DFT results

r²SCAN gives tetragonal HfPdPtZn in I-4m2 a mean interband ε2 from 800 to 2500 nm of 38.

r²SCAN gives tetragonal Sc₅RuAg₄ in P4/mmm an electrons per atom (filled shells, Sc 3d) of 1.8, a band centre from the Fermi level (filled shells, Sc 3d) of -1.82 eV, an electrons per atom (filled shells, Ru 4d) of 7.5, a band centre from the Fermi level (filled shells, Ru 4d) of -2.10 eV, an electrons per atom (filled shells, Ag 4d) of 9.7 and a band centre from the Fermi level (filled shells, Ag 4d) of -5.39 eV.

r²SCAN gives tetragonal Zr₂AuGa in P4/mmm a mean Bader basin volume (Zr) of 15.7 Å³, a mean Bader basin volume (Au) of 23.6 Å³ and a mean Bader basin volume (Ga) of 20.9 Å³.

r²SCAN gives Ca4MgZn in F-43m an electrons per atom (filled shells, Zn 3d) of 10 and a band centre from the Fermi level (filled shells, Zn 3d) of -7.30 eV.

r²SCAN predicts that monoclinic Ti₁₆C₅N₃ in Cm has a resistivity times mean free path along worst axis of 40.7 ×10⁻¹⁶ Ω m².

r²SCAN predicts that orthorhombic Sc₆Co₂Ga in Immm has a nearest neighbours (Co–Co) of 2.19 Å, a nearest neighbours (Sc–Co) of 2.52 Å and a nearest neighbours (Sc–Ga) of 2.81 Å.

r²SCAN+rVV10 gives RbLiPuS3 in P21/m an electron density of states mass of 11 m_e, an effective density of conduction states at 300 K of 8.6e+20 per cm³, a distance to the next conduction band of its spin of 0.00 eV, a distance to the conduction bottom of the other spin of 1.25 eV, a hole mass of 1.1 m_e and a hole density of states mass of 2.1 m_e.

r²SCAN gives tetragonal AgSnSeF in P4/nmm a distance to the next valence band of 0.56 eV.

r²SCAN gives orthorhombic Hf₆FePt₂ in Amm2 a states at the Fermi level of 0.86 per eV per atom.

r²SCAN+rVV10 gives triclinic C₁₃H₁₂AgN₃O₃ in P-1 an elastic constant (C45) of -6.2 GPa, an elastic constant (C46) of -2.5 GPa and an elastic constant (C56) of 2.1 GPa.

r²SCAN predicts that tetragonal Ti₂PtCu₂AuZn₂ in P-4m2 has a volume of 14.4 Å³ per atom.

r²SCAN gives monoclinic Zr₃NiGa₃ in C2/m an absorption of a small sphere in water (400 to 700 nm) of 16 μm²/μm³ and an absorption of a small sphere in water (700 to 1350 nm) of 6.6 μm²/μm³.

r²SCAN gives cubic Ca₂N (calcium subnitride) in Fd-3m an absorption of a small sphere in water (400 to 700 nm) of 12 μm²/μm³ and an absorption of a small sphere in water (700 to 1350 nm) of 18 μm²/μm³.

r²SCAN predicts that rhombohedral La₄Ga₃ in R-3 has a plasma frequency of 1.93 eV, a rms Fermi velocity of 2.01 ×10⁵ m/s, a resistivity times mean free path of 28.9 ×10⁻¹⁶ Ω m², a lowest plasma frequency of 1.90 eV, a highest plasma frequency of 2.00 eV and a resistivity times mean free path along best axis of 26.9 ×10⁻¹⁶ Ω m².

r²SCAN+rVV10 predicts that CsBaSbSe4 in P21/m has a field gradient Vzz (Cs) of -4.43 ×10²¹ V/m², a field gradient's asymmetry (Cs) of 0.98, a quadrupole coupling size (Cs) of 0.367 MHz, a highest NQR line (Cs) of 0.070 MHz, a field gradient Vzz (Ba) of -5.48 ×10²¹ V/m² and a field gradient's asymmetry (Ba) of 0.45.

r²SCAN+U gives triclinic InPuSn₂Cl₈ in P-1 a mean Bader charge (In) of 0.84 e, a mean Bader charge (Pu) of 2.08 e, a mean Bader charge (Sn) of 1.35 e and a mean Bader charge (Cl) of -0.70 e.